Calculated properties

At the DFT-r2SCAN level, an In atom (with a share of the trapped electrons; neighbours O at 2.11, 2.14, 2.17 and 2.19 Å; nearest metal In at 2.92 Å; 4.39 Å from the defect) at interstitial H (charge -1; as a hydroxyl; nearest metals Zn at 2.5 Å, Zn at 2.6 Å, Zn at 2.6 Å, In at 2.7 Å and In at 2.8 Å) in amorphous indium zinc oxide with an atomic In:Zn ratio of 2:1 (remark: such values missed their lab check, which had only other elements; a learned potential made the glass; it may ionize in a larger cell; metals trap two of the electrons, and in HSE06 such forms are almost never as stable as charge +1) shows a quadrupole coupling C_Q of ¹¹⁵In of 135 MHz and a field-gradient asymmetry η of 0.28.
At the HSE06 on r²SCAN geometries level, an In atom (with a share of the trapped electrons; neighbours O at 2.18, 2.20, 2.23 and 2.27 Å; nearest metal Ga at 2.64 Å; 2.55 Å from the defect) at interstitial H (charge -1; as a hydroxyl; nearest metals In at 2.6 Å, In at 2.8 Å, In at 2.8 Å, In at 2.8 Å and Ga at 2.8 Å) in amorphous indium gallium oxide with an atomic In:Ga ratio of 2:1 (remark: such values missed their lab check, which had only other elements; a learned potential made the glass; metals trap two of the electrons, and in HSE06 such forms are almost never as stable as charge +1; includes a lasting rearrangement of the glass) shows a quadrupole coupling C_Q of ¹¹⁵In of -218 MHz and a field-gradient asymmetry η of 0.57.
At the HSE06 on r²SCAN geometries level, an In atom (bonded to 6 O; 3.75 Å from the defect) at interstitial H (charge -1; as H on metal; nearest metals In at 1.8 Å, In at 2.2 Å, Ga at 3.0 Å, Zn at 3.6 Å and In at 3.7 Å) in amorphous multicomponent oxide with In, Ga and Zn cations in a mole ratio of 3:2:1 (remark: such values missed their lab check, which had only other elements; a learned potential made the glass; usually not the lowest form at this charge; includes a lasting rearrangement of the glass) shows a quadrupole coupling C_Q of ¹¹⁵In of 308 MHz.
At the LAK on r²SCAN geometries level, an In atom (bonded to 6 O; 3.61 Å from the defect) at interstitial H (charge -1; as H on metal; nearest metals Zn at 1.8 Å, In at 2.0 Å, In at 3.3 Å, In at 3.3 Å and In at 3.4 Å) in amorphous indium zinc oxide with an atomic In:Zn ratio of 5:1 (remark: such values missed their lab check, which had only other elements; a learned potential made the glass; usually not the lowest form at this charge) shows a quadrupole coupling C_Q of ¹¹⁵In of -193 MHz.